First-principles data

Crystal  Space group  Case  Functional  Remark  Result
monoclinic Ca4GeN4  P2_1/c, no. 14  nickel atom occupying a germanium lattice site  HSE06  -  transition level ε(2+/3+) measured from the VBM 0.31 eV; transition level ε(2+/3+) measured down from the CBM 2.14 eV; transition level ε(0/2+) measured from the VBM 1.08 eV
tetragonal CaZrCo4P4  P4/mmm, no. 123  -  r2SCAN + SOC  -  local orbital moment on Zr for spin quantisation along the c axis 0.009 μ_B; local orbital moment on Co for spin quantisation along the c axis 0.028 μ_B; orbital moment μ_L of Zr for spins parallel to the a axis 0.010 μ_B; orbital moment μ_L of Co for spins parallel to the a axis 0.015 μ_B
orthorhombic Ba2OSe  Pmn2_1, no. 31  fluorine atom occupying an oxygen lattice site, in the growth that favours it most  r2SCAN+rVV10 with HSE06 band edges  further charges may be stable  ΔH_f (E_F = E_VBM + E_g/2) -0.86 eV
tetragonal PdPt4Au  P4/mmm, no. 123  -  r2SCAN  -  A_U 0.76
LaTa2Ir2  I4/mmm  193Ir Mössbauer spectrum  r2SCAN  -  Ir Mössbauer ΔE_Q -3.06 mm/s; EFG V_zz (Ir) -19.8 ×10²¹ V/m²; η of the EFG at Ir 0.00
Li8Ta2O9  P-1  interstitial O, in the growth that favours it most  r2SCAN with HSE06 band edges  -  formation energy (charge +2, Fermi level at VBM) 0.21 eV
tetragonal TlAgHgF6  P4_2nm, no. 102  -  r2SCAN  -  unsigned quadrupole coupling constant (QCC) of Hg 105 MHz; max. NQR freq. (Hg) 52.8 MHz
orthorhombic Mn3NiRh4  Pmmm, no. 47  -  r2SCAN + SOC  -  local orbital moment on Ni for spin quantisation along the c axis 0.036 μ_B